Calculated properties

Calculations on the reaction H* + H* → H2(g) (recombinative desorption) at the two atoms of the upper terrace's last dimer (Si-H and Si-H) on otherwise clean Si(001)-2×1 with rebonded SB steps (4.73 nm² cell) with r2SCAN+rVV10 (remark: the steps were kept buckled, though a level form with spins is lower in some methods) yield an E_ZPE(TS) − E_ZPE(initial state) of -0.11 eV. Calculations on the etch step (*O)2SiF2 + CH3F(g) → (*O)SiF3 + *OCH3 (CH3F breaking the Si-O back bond; once the site has reacted with 1 HF) on OH-terminated SiO₂(101) (α-cristobalite, single silanols, 4.9 OH nm⁻²) (1.63 nm² surface cell) with r2SCAN+rVV10 yield a vibrational zero-point correction to ΔE‡ with respect to the pre-reaction adsorption complex of -0.06 eV, a ZPE correction to the transition-state energy relative to the separated reactants of -0.02 eV, a zero-point energy correction to the adsorption energy prior to reaction of 0.04 eV and a ZPE correction to ΔE_rxn (product relative to separated reactants) of 0.08 eV.